Computed values

YTaOs4 [F-43m] by PBE => volume per atom 17.1 Å³/atom
CsTaS₄ [#63] by r²SCAN+rVV10 => volume per atom 27.5 Å³/atom